Calculated properties

Calculations on Hg on Al's site in alpha-Al2O3 (R-3c) (charge +2, spin 1/2, about C1 symmetry, nucleus: O with 3 Al at 1.93 to 2.11 Å and 1 Hg at 2.05 Å, 2.68 Å from the atom with the most spin) with r2SCAN on HSE06 geometries yield a ¹⁷O NQCC of -8.70 MHz and a spin-up minus spin-down electron count in the atom's Voronoi cell of 0.049 electrons.
Calculations on C_i in triclinic Ge4SeS3 (P-1) (alloy with an ordered atomic arrangement) with r2SCAN+rVV10 (remark: the spin is unsure; a lower state may be missing) yield a μ_C in the PAW sphere at defect charge state q = -1 of 0.09 μ_B.
With r2SCAN+rVV10 with spin–orbit coupling, we obtain for W-site Ca in free-standing 2H-WS2 single layer (remark: depends on the cell's size; such values missed their lab check) a (+1/0) defect level above the top of the valence band of -0.23 eV, a (+1/0) defect level below the bottom of the conduction band of 1.94 eV and a (+1/0) charge transition level relative to the vacuum level of -5.96 eV.
Calculations on S on C's site next to S on C's site in C (Fd-3m) (charge -1, spin 1/2, about Cs symmetry, nucleus: C with 4 C at 1.48 to 1.56 Å, 2.43 Å from the atom with the most spin, mean of 2 alike) with HSE06 yield an isotropic HFCC for ¹³C of 33.1 MHz, a dipolar ¹³C hyperfine coupling constant T (A∥ = a_iso + 2T) of 1.75 MHz, a spin-up minus spin-down electron count in the atom's Voronoi cell of 0.014 electrons, a PAW-sphere s spin population of the atom of 0.004 electrons and a p-orbital spin population in the atom's PAW sphere of 0.003 electrons.
With r2SCAN+rVV10, we obtain for an unsupported (011) nanosheet comprising 8 cationic layers of orthorhombic Pbcn-HfO2 (H2O adsorbed on both surfaces at 3 per 38 Å² each, indexed to lattice parameters 4.9, 5.7 and 5.2 Å) (remark: not checked against measurements; sensitive to the arrangement of H) an abs(E_vac(top face) − E_vac(bottom face)) of 0.01 eV and an ionisation potential shift relative to the clean slab (measured from the bulk valence band maximum, averaged over the two faces) of -1.31 eV.
Calculations on an O atom (bonded to 1 In, 2 Ga and 1 Zn; 3.52 Å from the defect) at interstitial H (charge +1; as a hydroxyl; nearest metals Ga at 2.4 Å, Ga at 2.4 Å, Ga at 2.8 Å, Zn at 3.0 Å and Ga at 3.1 Å) in amorphous In-Ga-Zn-O (In:Ga:Zn = 1:4:1) with LAK on r2SCAN geometries (remark: such values missed their lab check; a learned potential made the glass; the sign means little, as η is near 1) yield a C_Q(¹⁷O) of 3.83 MHz.
Calculations on a surface O atom (bonded to H and 2 In; donating an H bond to O; 0.6 Å below the adsorbate-free surface's top heavy atom) beside reacted SiMe3Cl (split into C3H9Si (on O) and Cl (on In)) on hydroxyl-terminated bixbyite In2O3(111) with 3.4 bridging OH groups per square nanometer (coverage 0.56 × 10¹⁴ cm⁻²) with r2SCAN on r2SCAN+rVV10 geometries (remark: other products may be lower) yield a ground-state QTAIM charge of O of -1.32 e and a Bader charge on core-ionised O, counting the hole's positive charge of -0.81 e.
With r²SCAN, we obtain for an In atom (neighbours O at 2.13, 2.15, 2.16 and 2.32 Å; H at 1.75 Å; nearest metal Ga at 3.00 Å; 1.75 Å from the defect) at an O vacancy holding one H (charge -1; as H on metal; the missing O was bonded to 1 In, 1 Ga and 1 Zn; nearest metals Ga at 1.5 Å, Zn at 1.7 Å, In at 2.3 Å, Zn at 3.0 Å and Zn at 3.3 Å) in amorphous InGaZnO4 of low density (5.24 g/cm³) (remark: not checked against measurements; a learned potential made the glass; it may ionize in a larger cell; metals trap two of the electrons, and in HSE06 such forms are almost never as stable as charge +1; without the cell's charged background, about 0.2 eV higher per unit of positive charge; with the core hole its sign may differ) an initial-state ΔBE(In 1s) vs. the In mean in the defect-free film of -0.27 eV and an In 1s binding energy shift without final-state effects, relative to the same atom in the absence of the defect of -0.13 eV.
With r2SCAN+rVV10, we obtain for Te on Se's site beside a vacancy of Se in the same plane in free-standing monolayer 2H-WSe2 (remark: a lower bound, as the guest's own compounds aren't counted; not checked against measurements) a neutral defect formation energy under W-rich conditions, with μ_Te referenced to solid Te of 2.12 eV and a neutral defect formation energy under Se-rich conditions, with μ_Te referenced to solid Te of 3.74 eV.
Calculations on the band of the Si-O stretch of OH bonded to Si (mixed with the bend of OH bonded to Si; motion of the slab's own bonds; the higher in wavenumber of 2 such; 2 modes per cell) at the reacting site before the step O-H* + (O)2MoCl3* → (O)3MoCl2* + HCl (earlier: MoCl5 binds at O-H and loses Cl as HCl, then the grafted group loses Cl as HCl to another O-H) on amorphous SiO2 with a surface OH density of 4.1 nm⁻² (1.5 nm² supercell) with rev-vdW-DF2 (remark: such values missed their lab check in r2SCAN+rVV10; one small patch, and a learned potential made the glass) yield an intensity-weighted centroid of the harmonic frequencies of 899 cm^-1.
With RPBE//r2SCAN+rVV10, we obtain for the etch step (*Ge)3GeBr + HF(g) → (*Ge)2GeBrF + *GeH (HF breaking the Ge-Ge back bond) on (111) surface of germanium with every outermost atom terminated by a single bromine atom (1.25 nm² supercell) (remark: not checked against measurements; other bonds change too; the product probably lies well above its usual form) an E(product) − E(separated reactants) of 2.06 eV.
With ωB97M-V/C-PCM//B3LYP-D4, we obtain for the aqueous cleavage of the Si-N bond of Si(NH2)2-NH in the ring Si(NH2)2NH(SiH2NH)3 (a cluster model of silicon nitride) by H3PO4 (3 further explicit waters, etchant at 1 mol/L, associative path) (remark: this method missed its lab check) a reactant-complex free energy at 25 °C, referenced to the free reactants of -6.6 kJ mol⁻¹, a G(TS1) − G(separated reactants) for Si–O formation at 25 °C of 30.6 kJ mol⁻¹, a relative Gibbs energy of intermediate 1 (adduct, 25 °C, separated reactants = 0) of -24.4 kJ mol⁻¹, a ΔG of TS2 vs. separated reactants (H transfer, 25 °C) of -21.1 kJ mol⁻¹, a Gibbs free energy change from the separated reactants to the second intermediate, an adduct, at 25 °C of -25.4 kJ mol⁻¹ and a relative Gibbs energy of TS3 (Si-N scission, 25 °C, separated reactants = 0) of -8.1 kJ mol⁻¹.
Calculations on the reaction BH2* + H* → BH* + H2(g) (elimination from an adsorbed fragment; the group's H leaves with the other site's H) at neighbouring atoms of two dimers in one row (Si-BH2 and Si-H) on otherwise H-covered Si(001)-2×1 (2.36 nm² cell) with rev-vdW-DF2//r2SCAN+rVV10 (remark: not checked against measurements) yield an overall reaction energy, products separated of 0.96 eV.
Calculations on 3C-SiC (F-43m) containing 1.5×10²¹ cm⁻³ of substitutional Cd_Si (3.12% of the Si sublattice) (neutral dopants on a regular lattice, r2SCAN cell of the dopant-free crystal, SOC off) with LAK on r2SCAN geometries (remark: not checked against measurements) yield a ΔE_C on doping (host-core aligned) of 0.164 eV, a Bloch spectral weight of the CB edge of 93 %, a projection of the CBM state onto Cd of 3.6 % and a CBM spin splitting (minority − majority) of 0.008 eV.
Calculations on the (Sc_Hf–Va_O) defect complex in HZO (Pc) (alloy with ordered site occupancies, energetically preferred defect structure taken separately for each charge) with DD-r2SCAN (remark: not checked against measurements) yield a minimum principal component of the elastic dipole tensor, charge state -1, Fermi level at the valence band maximum (positive for expansion) of -3.8 eV, a median eigenvalue of P_ij for q = -1 and E_F = E_v (positive = lattice expansion) of -2.9 eV and a P_max(q = -1, E_F = E_VBM), largest eigenvalue of the elastic dipole tensor (positive = expansion) of 2.4 eV.
Calculations on the reaction SiH3Cl* → SiH3* + Cl* on Si-terminated MnP-type RhSi(011) (axes b < a < c) precovered with 4.4 PF3 per nm² (1.58 nm² surface supercell) with rev-vdW-DF2 (remark: this method missed its lab check on clean surfaces' barriers; an adsorbed state may be short-lived) yield a transition-state energy relative to the adsorbed reactant of 1.36 eV.